[PET-MAD-S 1.6 (machine-learned potential)] scandium monoselenide(11-20) surface [#194], 7.5 Å film: surface energy = 0.98 J m⁻²
[rMS-RPBEl] Ni4Au2Si7(001) surface [#12], 22.4 Å film (remark: doubtful: it includes the strain energy of another functional's geometry): surface energy = 1.86 J m⁻²